Calculated properties

compound, space group, system, theory, remark, result
SnHfSi2O8, #35, -, DFT (r2SCAN), -, mass density 6.697 g/cm³; mean nearest-neighbour (NN) spacing 1.831 angstrom; cell parameter a 6.304 angstrom; b 6.370 angstrom; cell length c 5.944 angstrom; Hf-site bond length averaged over the 6 nearest neighbours 2.054 angstrom
ZrSeS, #8, -, r²SCAN+D3(BJ), -, volume 24.6 Å³/atom
W3NbGeSi7, #99, -, vdW-DF3-opt2, -, density of states within about 0.4 eV of the Fermi energy 0.208 states/eV per atom
PtAl, #62, -, PET-OMAD-S (machine-learned potential), -, volume 15.1 Å³/atom
ordered BiOBr0.5I0.5, #99, -, PBEsol+D3(BJ), doubtful: it relaxed to a cell whose proportions differ from the given one's by over 8%; without LO-TO splitting, ω_max(Γ) 441 cm-1
ordered Ta4Al0.5Ga0.5Ge, #89, -, PET-OMat-S (machine-learned potential), -, K_0 190 GPa
CdGeAsP, #24, -, PET-MAD-S 1.6 (machine-learned potential), -, volume 23.8 Å³/atom
LaAg2Al2, #139, "(110) biaxial strain, ε_∥ = +1.5%, ε_⊥ = 0", hybrid DFT (HSE06), -, computed band gap 0.00 eV
GaAl3P2Sb2, P-4m2, -1% uniaxial strain along [001], DFT (r2SCAN), doubtful, "orientationally averaged electronic relative permittivity ε_r,∞ 9.715; directionally averaged long-wavelength refractive index 3.117"
MgAlPSe, #160, -, DFT (r2SCAN), -, softest optical mode frequency at q = 0 (negative if unstable) 80.07 cm-1
In2AsPSe6Te2, P1, -, DFT (PBEsol), without LO-TO splitting, ω_max(Γ) 402 cm-1
CdScSe2, #166, -, DFT (r2SCAN), -, density of states within about 0.2 eV of the Fermi energy 0.665 states/eV per atom; ⟨v_F⟩ 3.102 10⁵ m/s; intraband plasma frequency ω_p (isotropic average) 3.131 eV; unscreened plasma energy in the basal plane 2.438 eV; intraband plasma energy for polarisation parallel to the c axis 4.185 eV; orientation-averaged ρλ product 18.58 10⁻¹⁶ Ω m²